{"formula": "CuZn2P2O8", "sg": "P-1", "xc": "DFT-r2SCAN", "remark": "doubtful", "mean electron effective mass [m_e]": 5.10}
{"formula": "trigonal La1 O6 Sb1 Sn1", "sg": "P312, #149", "xc": "vdW-DF3-opt2", "mean electron effective mass [m_e]": 0.45}
{"formula": "monoclinic As2 S2 Se1", "sg": "P2₁/c, #14", "xc": "DFT (LDA)", "mean electron effective mass [m_e]": 0.56}
{"formula": "YAgTe2", "sg": "P-3m1", "xc": "DFT-r2SCAN", "mean electron effective mass [m_e]": 0.55}
{"formula": "orthorhombic Bi2 Ca4 O2 Sr1", "sg": "Pmm2, #25", "xc": "SCAN", "mean electron effective mass [m_e]": 0.17}
{"formula": "monoclinic Br2 Ca1 H2 O2 Pb1", "sg": "Cm, #8", "xc": "DFT-r2SCAN", "mean electron effective mass [m_e]": 0.57}
{"formula": "cubic Cr1 F6 La1", "sg": "Fm3̄m, #225", "xc": "DFT-r2SCAN", "remark": "doubtful", "mean electron effective mass [m_e]": 1.98}
{"formula": "rhombohedral Mn3 Pt1 S8", "sg": "R3̄m, #166", "case": "sheet, 2-layer stack", "xc": "rVV10", "remark": "doubtful: the gap is so narrow that the bands may be inverted", "mean electron effective mass [m_e]": 0.27}
{"formula": "triclinic Pb8 S1 Se1 Te6", "sg": "P1̄, #2", "xc": "DFT-PBEsol", "remark": "doubtful", "mean electron effective mass [m_e]": 0.12}
{"formula": "triclinic Ag4 In4 S5 Se3", "sg": "P1, #1", "xc": "DFT-r2SCAN", "mean electron effective mass [m_e]": 0.11}
{"formula": "tetragonal I4 Se1 Tl2", "sg": "I4/mmm, #139", "xc": "DFT-r2SCAN", "mean electron effective mass [m_e]": 0.46}
{"formula": "As2O3", "sg": "C2", "case": "sheet, 1 layer", "xc": "DFT (LDA)", "mean electron effective mass [m_e]": 2.55}
{"formula": "trigonal Ca2 Sr1 Te3", "sg": "P3̄m1, #164", "xc": "DFT (LDA)", "mean electron effective mass [m_e]": 0.32}
{"formula": "rhombohedral Ba1 Bi2 Li4", "sg": "R3̄m, #166", "xc": "HSE12", "mean electron effective mass [m_e]": 0.35}
{"formula": "InSbS", "sg": "C2/m", "xc": "mTASK", "mean electron effective mass [m_e]": 0.27}
{"formula": "Sn5S2Se8", "sg": "C2/m", "case": "sheet, 2 layers", "xc": "rev-vdW-DF2", "remark": "doubtful", "mean electron effective mass [m_e]": 0.33}
{"formula": "InGaB4As6", "sg": "Cm", "xc": "SCAN+rVV10", "remark": "doubtful", "mean electron effective mass [m_e]": 0.28}
{"formula": "monoclinic Cd5 S2 Se2 Te1", "sg": "Cm, #8", "xc": "HISS", "mean electron effective mass [m_e]": 0.14}
{"formula": "hexagonal RbLiMoO₄ (rubidium lithium molybdate)", "sg": "P6₃, #173", "xc": "DFT-HSE06", "mean electron effective mass [m_e]": 4.76}
{"formula": "triclinic Cl1 Hg1 Te1", "sg": "P1̄, #2", "case": "sheet, 2-layer stack", "xc": "r2SCAN+D3(BJ)", "mean electron effective mass [m_e]": 0.26}
{"formula": "tetragonal Br2 Cl4 Te1 Tl2", "sg": "I4/m, #87", "xc": "GLLB-SC", "remark": "doubtful", "mean electron effective mass [m_e]": 1.04}
{"formula": "monoclinic As3 Be2 Ge2 P1", "sg": "C2, #5", "xc": "DFT-HSE06", "mean electron effective mass [m_e]": 0.32}
{"formula": "rhombohedral Cr2 O11 Ta2", "sg": "R3̄m, #166", "xc": "HSE06+D3", "mean electron effective mass [m_e]": 0.94}
{"formula": "orthorhombic Ca1 O8 Sr1 Y4", "sg": "Amm2, #38", "xc": "DFT (LDA)", "mean electron effective mass [m_e]": 0.74}
{"formula": "rhombohedral S3 Si1 Sn1", "sg": "R3c, #161", "xc": "AK13", "remark": "doubtful", "mean electron effective mass [m_e]": 1.07}
{"formula": "monoclinic Be1 Cd3 Se1 Te3", "sg": "Cm, #8", "xc": "DFT-r2SCAN", "mean electron effective mass [m_e]": 0.14}
{"formula": "rhombohedral Cl2 F2 La2 Se1", "sg": "R3̄m, #166", "xc": "r2SCAN+rVV10", "mean electron effective mass [m_e]": 0.91}
{"formula": "Ge4TeS3Se4", "sg": "P1", "xc": "r2SCAN+D3(BJ)", "mean electron effective mass [m_e]": 0.53}
{"formula": "monoclinic Ba1 Li2 S1 Se3 Si1", "sg": "Cm, #8", "xc": "DFT-r2SCAN", "mean electron effective mass [m_e]": 0.41}
{"formula": "monoclinic Al1 As1 Ga4 Sb4", "sg": "Cm, #8", "xc": "DFT-r2SCAN", "mean electron effective mass [m_e]": 0.04}
{"formula": "monoclinic Ag1 Cl4 F2 Fr1 Sn1", "sg": "C2, #5", "xc": "r2SCAN+SOC", "mean electron effective mass [m_e]": 0.72}
{"formula": "orthorhombic F1 Nb1 O7 Sb1 Ta1", "sg": "Amm2, #38", "xc": "mBJ", "mean electron effective mass [m_e]": 0.37}